bixbyite In2O3(111) ALD starting surface with 3.4 bridging hydroxyls (OH) per nm², reaction O-H* + Zr(NMe2)4 → O-Zr(NMe2)3* + HNMe2 (first ligand exchange), 1.78 nm² cell | HSE06-D3(BJ)//r2SCAN+rVV10 (remark: not checked against measurements) | adsorption energy before reaction (negative if bound) -2.33 eV | reaction energy (from the separated reactants to the separated products) -1.98 eV | reaction energy (from the separated reactants to the adsorbed products, before desorption) -2.68 eV | desorption energy of the gaseous product 0.71 eV